AlOs (Pm-3m), solute Ir atoms, rich limits from the elemental reference phases or the onset of spontaneous vacancy formation, neglecting secondary compound phases / optB86b-vdW on r2SCAN geometries (remark: the same calculation in r2SCAN missed its lab check; this route is in doubt) / activation energy for Os-vacancy-mediated diffusion at equilibrium under Os-rich conditions, referenced to the most stable site: 4.18 eV / activation energy for Al-vacancy-mediated diffusion at equilibrium under Os-rich conditions, referenced to the most stable site: 8.05 eV / activation energy for Os-vacancy-mediated diffusion at equilibrium under Al-rich conditions, referenced to the most stable site: 3.45 eV / activation energy for Al-vacancy-mediated diffusion at equilibrium under Al-rich conditions, referenced to the most stable site: 10.26 eV